First-principles data

crystal & system & method & remark & total ionisation cross section σ$_{ion}$ for 50 eV electrons [Å²] & total ionisation cross section σ$_{ion}$ for 70 eV electrons [Å²] & total ionisation cross section σ$_{ion}$ for 100 eV electrons [Å²] & total ionisation cross section σ$_{ion}$ for 200 eV electrons [Å²] & total ionisation cross section σ$_{ion}$ for 500 eV electrons [Å²] & total ionisation cross section σ$_{ion}$ for 1000 eV electrons [Å²] \\
\hline
gaseous BH2(NMe3) & name: dihydrido(trimethylamine)boron & binary-encounter-Bethe (BEB) theory on G0W0 levels//ωB97X-D3(BJ) & not checked against measurements & 14.3 & 14.8 & 14.2 & 11.1 & 6.40 & 3.86 \\